[r²SCAN] Li3Sc3ZrS8 (R-3m): heat of formation = -2.0 eV/atom